At the r2SCAN on r2SCAN+rVV10 geometries level, a Sn atom (in C6H18N3Sn; bonded to 3 N, and to 2 O of the surface) of the adsorbed product of the step Sn(NMe2)4 → Sn(NMe2)3* + NMe2* on clean monoclinic HfO2(-111) surface (θ = 0.76 nm⁻²) (remark: the product may have lower forms) shows a Sn Bader charge (ground state) of 2.19 e, an atoms-in-molecules (AIM) charge on Sn with the core vacancy present and its charge counted of 2.38 e and an adsorbate's uptake of Bader electrons in response to core ionisation (overstates the charge transfer) of 0.30.
At the DFT-r2SCAN level, interstitial Sn in amorphous La2O3 (q = +3, average of the lowest-energy sites of the cells) (remark: a learned potential made the glass; an electronic state is unsure) shows a q_Bader(Sn) of 1.72 e and a net spin moment of 1 μB.
According to DFT-r2SCAN, vacancy-mediated tin diffusion in hexagonal dipalladium silicide in P-62m (substituting for Pd, as a complex with a vacant Pd site) has a net Bader charge of the Sn atom in the transition state of 0.63 e, a m_Sn at the TS of 0 μB, a relaxation volume at the saddle point of 13.9 Å³, a shortest Sn–Pd separation in the transition-state geometry of 2.68 Å and a shortest Sn–Si separation in the transition-state geometry of 2.79 Å.
According to DFT-r2SCAN, Sn on Ru's site in RuSi in Pm-3m has a Sn Bader charge of 0.48 e, an atomic magnetic moment of tin of 0 μB, a trace of the relaxation volume tensor of 12.3 Å³, a d_min(Sn-Si) of 2.68 Å and a d_min(Sn-Ru) of 2.90 Å.
According to DFT-r2SCAN, Sn on Si's site in TiSi2 in Cmcm (the lowest of the inequivalent sites) has a Sn Bader charge of -0.20 e, an atomic magnetic moment of tin of 0 μB, a trace of the relaxation volume tensor of 10.9 Å³, a d_min(Sn-Si) of 2.63 Å and a d_min(Sn-Ti) of 2.74 Å.
At the DFT-r2SCAN level, Sn migration by the vacancy mechanism in Ti2AlN in P63/mmc (on Al's site, paired with a vacancy of Al) shows a net atomic charge of Sn from Bader analysis, lowest-energy state of -1.40 e, a Sn magnetic moment in the lowest-energy configuration of 0.01 μB, a ΔV_rel (ground state) of 3.7 Å³, a closest Sn-Ti contact in the lowest-energy structure of 2.80 Å and a closest Sn-Al contact in the lowest-energy structure of 2.98 Å.
According to DFT-r2SCAN, Sn_{i} diffusion in trigonal ditantalum carbide in P-3m1 has a net atomic charge of Sn from Bader analysis, lowest-energy state of -0.86 e, a Sn magnetic moment in the lowest-energy configuration of 0 μB, a ΔV_rel (ground state) of 24.3 Å³ and a closest Sn-Ta contact in the lowest-energy structure of 2.45 Å.
At the DFT-r2SCAN level, cleavage through a sheet of Sn on Si sites in the (001) plane of MoSi2 in I4/mmm (C11b structure, 2.44 Sn per nm² or 1 per 4 primitive cells of the plane, neutral cell, cut between atomic planes 1.33 Å apart, with Si outermost on both sides, with Sn on the relaxed surface after cleaving) shows a Sn Bader charge of 0.24 e, a d_min(Sn-Mo) of 3.034 Å and a vertical position of Sn with respect to the outermost host atom (positive outward) of 0.71 Å.
According to r2SCAN on r2SCAN+rVV10 geometries, a Sn atom (bonded to 4 Cl, and to O of the surface) of intact adsorbed SnCl4 on α-cristobalite SiO2(101) surface with 2.4 OSi(CH3)3 and 2.4 OH groups per nm² (θ = 0.61 nm⁻²) (remark: one of several forms of this termination) has a Sn Bader charge (ground state) of 2.09 e.
According to DFT-r2SCAN, Sn migration by the vacancy mechanism in Mo2C in Pbcn (on Mo's site, paired with a vacancy of Mo, axes a < c < b) has a net atomic charge of Sn from Bader analysis, lowest-energy state of 0.23 e, a Sn magnetic moment in the lowest-energy configuration of 0 μB, a ΔV_rel (ground state) of 1.1 Å³, a closest Sn-C contact in the lowest-energy structure of 2.68 Å and a closest Sn-Mo contact in the lowest-energy structure of 2.71 Å.
According to DFT-r2SCAN, substitutional tin on the boron site (SnB) in hexagonal zirconium boride in P6/mmm has a Sn Bader charge of -0.53 e, an atomic magnetic moment of tin of 0 μB, a trace of the relaxation volume tensor of 19.4 Å³, a d_min(Sn-B) of 2.11 Å and a d_min(Sn-Zr) of 2.68 Å.